Task: estimate the a mean-field microkinetic model on RPBE//rev-vdW-DF2 (worse than guessing on published processes) result for ruthenium deposition on Ru(0001) via successive CpRuMe(CO)2 and N₂H₄ thermal ALD half-cycles (doses: 10 Pa for 2 s then 100 Pa for 10 s, with 5 s purges) (remark: this model missed its lab check; the model has no sink for the precursor's carbon, so any that stays limits growth; no growth of Ru, with solid C favoured; that may be false, as this functional puts deposition too far uphill; not yet steady).
Answer: net growth per cycle (GPC) of Ru at 100 °C 0.011 atoms/nm²